Computed values

monoclinic HfO₂, N(O)–Sc(Hf), charge +1, at a 3-fold site of O, C1 symmetry, local vibrational mode: the only one, mainly a stretch of O-N
functional: PBEsol at r2SCAN's lattice
remark: its lab check passed, but had no case like this
vibrational frequency in the harmonic approximation: 987 cm^-1

OH-terminated α-cristobalite SiO₂(101) with 4.9 single Si-OH groups per nm², gain peak (mostly the O-H stretch of hydrogen-bonded OH bonded to Si; the higher in wavenumber of 2 such) in the infrared difference spectrum (after less before, reacting groups only, field normal to the surface, 20 cm-1 line width) of the step O-H* + SiPh(OMe)3 → O-SiPh(OMe)2* + MeOH, simulation cell of 1.6 nm²
functional: r2SCAN+rVV10
remark: such values missed their lab check in r2SCAN+rVV10; the product may have lower forms
vibrational frequency in the harmonic approximation: 3561 cm^-1

otherwise H-terminated Si(001)-2×1, band of the symmetric Si-H stretch of SiH3 bonded to Si (one mode per cell) at the reacting site after the step Si2H6(g) → SiH3* + SiH3* (at the two atoms of one dimer (bare Si and bare Ge)), simulation cell of 2.4 nm²
functional: rev-vdW-DF2
remark: the product may have lower forms
vibrational frequency in the harmonic approximation: 2121 cm^-1

4H-SiC [P6₃mc], Nᵢ defect, 4H polytype, charge +1, C1 but nearly Cs symmetry, local vibrational mode: the 2nd highest of 3, mostly of atoms other than the defect's N
functional: HSE06 at r2SCAN's lattice
remark: may lie within the host's longitudinal optical band
vibrational frequency in the harmonic approximation: 997 cm^-1

wurtzite GaN, Al(Ga)–Nᵢ, charge -1, C1 symmetry, local vibrational mode: the 2nd highest of 8
functional: r²SCAN
vibrational frequency in the harmonic approximation: 805 cm^-1
ν̃_harm (¹⁴N → ¹⁵N at the defect's N): 795 cm^-1

corundum (Al₂O₃), Ge(Al)–Hᵢ, charge -1, C3 symmetry, local vibrational mode: the highest of 2, mainly a stretch of Ge-H
functional: PBEsol at r2SCAN's lattice
remark: rough, as the stretch pulls hard on its neighbours
vibrational frequency in the harmonic approximation: 2403 cm^-1

gaseous HOCO⁺, singlet, cation of: hydroxyformyl radical
functional: ωB97X-D3(BJ)
ω_1 (harmonic, 6 modes in ascending order): 552 cm^-1
ω_2 (harmonic, 6 modes in ascending order): 610 cm^-1
ω_3 (harmonic, 6 modes in ascending order): 1028 cm^-1
ω_4 (harmonic, 6 modes in ascending order): 1282 cm^-1
ω_5 (harmonic, 6 modes in ascending order): 2501 cm^-1
ω_6 (harmonic, 6 modes in ascending order): 3559 cm^-1

AlN(0001), with NH2 on three in four of the top Al atoms and NH3 on the rest, band of the torsion of NH2 bonded to Al (mixed with the wag of NH2 bonded to Al; the higher in wavenumber of 2 such; one mode per cell), 1.0 nm² cell
functional: r2SCAN+rVV10
remark: the slab has an unscreened polarization field
vibrational frequency in the harmonic approximation: 614 cm^-1

pristine Ru(0001), loss peak (mostly the C-H stretch of CH3 bonded to N; the 3rd highest in wavenumber of 3 such) in the infrared difference spectrum (after less before, reacting groups only, field normal to the surface, 20 cm-1 line width) of the step NMe2* + H* → HNMe2 (earlier: HNMe2 dissociates at a bond to H), simulation cell of 1.0 nm²
functional: r2SCAN+rVV10
remark: such values missed their lab check in r2SCAN+rVV10; the product may have lower forms
vibrational frequency in the harmonic approximation: 2787 cm^-1

wurtzite ZnO, V(O)–Hᵢ, charge +1, C3v symmetry, local vibrational mode: the 2nd highest of 2
functional: PBEsol at r2SCAN's lattice
remark: the H fills the vacancy
vibrational wavenumber in the harmonic approximation using a cell with 72 sites and a single k point: 678 cm^-1

diamond-cubic Ge [Fd-3m], N on Ge's site next to Sb on Ge's site, at the measured lattice, charge 0, C3v symmetry, local vibrational mode: the only one, 2-fold degenerate
functional: RPBE
vibrational wavenumber in the harmonic approximation using a cell with 64 sites and a single k point: 562 cm^-1

β-Si₃N₄(0001) (NH₂: 6.0 nm⁻², NH: 6.0 nm⁻²), band of the Si-N stretch of NH2 bonded to Si (mixed with the motion of the slab's own bonds; bend of NH bonded to two Si; one mode per cell) at the reacting site after the step N-HfCl3* + NH3 → N-HfCl2(NH2)* + HCl (earlier: HfCl4 binds at N-H and loses Cl as HCl), simulation cell of 1.5 nm²
functional: PBEsol
remark: such values missed their lab check in r2SCAN+rVV10; the product may have lower forms
vibrational frequency in the harmonic approximation: 793 cm^-1